Within DFT (r2SCAN), Cu substitution for Ni at the (101) TB in MnP-type NiSi (Ni substitutional site, 1.7 Å off the boundary plane, 1 solute/1.01 nm²) (remark: not checked against measurements) is found to have a solute binding energy relative to a substitutional site in bulk NiSi, negative if bound of -0.13 eV. Cl_Ni at the coincidence interface of Pnma NiSi(010) with a graphene bilayer (substitution at the most open Ni site, coverage one solute per 1.13 nm², 4:21 surface-cell coincidence, twist 12.6°, graphene strained 2.4%/1%) was studied in r2SCAN+rVV10 (remark: not checked against measurements; an idealized interface, with no sites tried inside the graphene; the solute relaxes over 1 Å off that site), where its solute binding energy relative to a substitutional site in bulk NiSi, negative if bound equals -5.73 eV.